With PBE0, we obtain for the C$_{\mathrm{O}}$–La$_{\mathrm{Hf}}$ complex in monoclinic hafnium oxide a transition level above valence band (+3/+2) of 3.42 eV, a transition level above valence band (+2/0) of 3.45 eV, a transition level above valence band (0/-1) of 3.61 eV, a transition level above valence band (-1/-2) of 4.07 eV and a transition level above valence band (-2/-3) of 4.26 eV.
With r2SCAN with HSE06 band edges, we obtain for Cr$_{\mathrm{Ta}}$ in bismuth tantalate in No. 52 an emission width at 300 K (electron capture at charge -1) of 0.72 eV.
Calculations on Si migration by the vacancy mechanism in GaN in P63mc (wurtzite, on Ga's site, paired with a vacancy of Ga, charge -2) with hybrid DFT (HSE06) yield a migration barrier (within the (0 0 1) plane) of 3.58 eV and a top of the highest hop in which the guest moves of 3.58 eV.
Calculations on the F$_{\mathrm{O}}$–Y$_{\mathrm{Zr}}$ complex in monoclinic zirconia in No. 14 with hybrid DFT (HSE06) yield a net spin moment (charge +1) of 1 μB, a net spin moment (charge 0) of 0 μB and a net spin moment (charge -1) of 1 μB.
Measurements on Cu (phase not stated) find an activation energy of diffusion of 51.39 kcal/mol, or 2.228 eV (polycrystal, for V, 953 to 1343 K, tracer). With DFT (r2SCAN), we obtain for vacancy-mediated vanadium diffusion on the Cu sublattice in copper in No. 225 (fcc) a migration barrier (in all three dimensions) of 0.71 eV, a top of the highest hop in which the guest moves of 0.58 eV, an activation energy of diffusion of 1.89 eV, a vacancy formation energy of 1.18 eV and a solute-vacancy binding energy (positive if they attract) of 0.00 eV.
Calculations on Mg$_{\mathrm{In}}$ in cubic indium oxide with hybrid DFT (HSE06) (remark: the host may rearrange around Mg_In(+1)) yield a net spin moment (charge +1) of 2 μB.
With DFT (r2SCAN), we obtain for a (100) slab of Ni$_{2}$GeSi in No. 11 (Ge-terminated, with Ni beneath) a work function of 4.7 eV.
With DFT (r2SCAN), we obtain for a dilute Al solute in TiBi2 in Fddd (remark: it replaces Bi) a heat of solution at saturation of 0.66 eV and a change of volume of -9.1 Å³ per solute atom.
Calculations on the Ge$_{\mathrm{Al}}$–N$_{\mathrm{O}}$ complex in α-alumina with hybrid DFT (HSE06) (remark: some electrons of Ge_Al(-3) may be the host's own) yield a binding energy (positive if they attract) (Fermi level at the conduction band's bottom) of -0.90 eV.
With r2SCAN+rVV10 with HSE06 band edges, we obtain for Li$_{\mathrm{Mg}}$ in RbMgAsI$_{6}$ in No. 149 (μ$_{i}$ fixed by the host's decomposition phases) (remark: further charges may be stable) a formation energy with Fermi level in mid gap of 0.05 eV.
With r2SCAN with HSE06 band edges, we obtain for Co$_{\mathrm{Ti}}$ in beta-aluminum titanate (at the defect's most favorable μ limit) a formation energy with Fermi level at valence band top (charge +3) of 0.20 eV, a formation energy with Fermi level at valence band top (charge +2) of 0.10 eV, a formation energy with Fermi level at valence band top (charge +1) of 0.45 eV, a formation energy with Fermi level at valence band top (charge 0) of 1.48 eV, a formation energy with Fermi level at valence band top (charge -1) of 3.53 eV and a formation energy with Fermi level at valence band top (charge -2) of 7.02 eV.
Calculations on a (001) slab of Sc$_{5}$Se$_{6}$ in No. 12 (terminated by half a plane of Sc, with 3 Se beneath) with DFT (r2SCAN) yield an outer atoms move out from slab middle (Sc) of -0.59 Å.
Calculations on Ta$_{2}$Mo$_{2}$O$_{11}$ in No. 166 with r2SCAN+rVV10 yield a layer thickness between outermost nuclei of 9.10 Å, a layer strain when freed of 0.4 %, a layer spacing in the crystal of 8.31 Å and a shortest contact between layers of 3.17 Å.
Calculations on a (001) slab of Li$_{2}$Cu$_{2}$TeO$_{6}$ in No. 12 (terminated by half a plane of Li, with 2 O, pattern: 1 of 2 that end so beneath) with DFT (r2SCAN) yield a moment within spheres of topmost atoms (Cu) of 0.65 μB.
Calculations on a (001) slab of Cu$_{2}$InGaTe$_{4}$ in No. 82 (terminated by half a plane of CuIn, with 2 Te beneath, from the bulk band edges) with r2SCAN+rVV10 yield an ionization potential of 4.6 eV.
Calculations on neutral v$_{\mathrm{K}}$ in potassium dihydrogen phosphate in No. 43 (in the potassium-rich limit) with DFT (r2SCAN) yield a defect formation energy of 6.1 eV.